{"compound": "Al2Ga2N3As", "space_group": "No. 8", "system": "neutral Va_Al center (next to 4 N), simulation box of 32 atoms", "method": "GGA-PBE", "mean density of states in a window of roughly ±0.4 eV centred on EF [states/eV per atom]": 0.198}
{"compound": "AlCuPt2", "space_group": "No. 123", "system": "In_Al center, on 1 of 8 sublattice sites", "method": "GGA-PBE", "mean density of states in a window of roughly ±0.4 eV centred on EF [states/eV per atom]": 0.212}
{"compound": "NbTa2CN2", "space_group": "No. 156", "method": "GGA-PBEsol", "mean density of states in a window of roughly ±0.4 eV centred on EF [states/eV per atom]": 0.385}
{"compound": "NiCoHfSi2", "space_group": "No. 12", "method": "GGA-PBEsol", "mean density of states in a window of roughly ±0.4 eV centred on EF [states/eV per atom]": 0.620}
{"compound": "SnSi5C4Ge2", "space_group": "P3m1", "method": "DFT-LDA", "mean density of states in a window of roughly ±0.4 eV centred on EF [states/eV per atom]": 0.147}
{"compound": "HgCs2GeCl6", "space_group": "No. 38", "method": "r²SCAN", "mean density of states in a window of roughly ±0.4 eV centred on EF [states/eV per atom]": 0.036}
{"compound": "LiB2C4", "space_group": "No. 65", "method": "SCAN", "mean density of states in a window of roughly ±0.4 eV centred on EF [states/eV per atom]": 0.165}
{"compound": "LaPd2AsP", "space_group": "I4mm", "method": "GGA-PBEsol", "mean density of states in a window of roughly ±0.4 eV centred on EF [states/eV per atom]": 0.340}
{"compound": "NiLiO2", "space_group": "No. 141", "system": "Ge_Ni center, x_Ge = 25%", "method": "PBE+U", "mean density of states in a window of roughly ±0.4 eV centred on EF [states/eV per atom]": 0.167, "degree of spin polarisation around EF [%]": 97.77, "total spin moment per cell [Bohr magnetons]": 4, "largest single-site spin moment (m_max) [Bohr magnetons]": 1.748}
{"compound": "Cu2Ni", "space_group": "No. 71", "system": "neutral Va_Cu center, simulation box of 27 atoms", "method": "DFT-LDA", "mean density of states in a window of roughly ±0.4 eV centred on EF [states/eV per atom]": 0.922}
{"compound": "Sc3B5As8", "space_group": "No. 6", "system": "Se_As center (site 8 of 8), on 1 of 16 sublattice sites", "method": "GGA-PBE", "mean density of states in a window of roughly ±0.4 eV centred on EF [states/eV per atom]": 0.285}
{"compound": "MgBC", "space_group": "No. 187", "system": "Cl_B center, x_Cl = 25%", "method": "revTPSS", "remark": "doubtful: the average over energy may be far from the value at the Fermi level itself, and can even change the other way", "mean density of states in a window of roughly ±0.4 eV centred on EF [states/eV per atom]": 0.005}
{"compound": "rock-salt LaO", "space_group": "No. 225", "system": "F_O center, on 1 of 16 sublattice sites", "method": "AM05", "mean density of states in a window of roughly ±0.4 eV centred on EF [states/eV per atom]": 0.448}
{"compound": "Ru6NbTa", "space_group": "No. 123", "method": "GGA-PBEsol", "mean density of states in a window of roughly ±0.4 eV centred on EF [states/eV per atom]": 1.071}
{"compound": "MnNiGe", "space_group": "P63/mmc", "system": "under -2% of biaxial strain in the (0001) plane (on the ordered crystal's own axes)", "method": "RPBE", "mean density of states in a window of roughly ±0.4 eV centred on EF [states/eV per atom]": 0.665, "degree of spin polarisation around EF [%]": -17.73, "largest single-site spin moment (m_max) [Bohr magnetons]": 2.842}
{"compound": "Ag3AsS4", "space_group": "No. 215", "system": "Si_As center, on 1 of 4 sublattice sites", "method": "GGA-PBE", "remark": "doubtful", "mean density of states in a window of roughly ±0.4 eV centred on EF [states/eV per atom]": 0.234}